Formula	Space group	Functional	Remark	Mixing enthalpy with respect to Pm-3m NbN and Pm-3m TaN [meV atom⁻¹]
Ta5NbN6	I4/mmm	HSE	doubtful: the cell and its end members may not have kept one structure	-9.437